Calculated properties

| formula | symmetry | theory | volume [Å³ per atom] |
|---|---|---|---|
| tetragonal AlBP$_{2}$ | P-4m2, No. 115 | vdW-DF-C09 | 16 |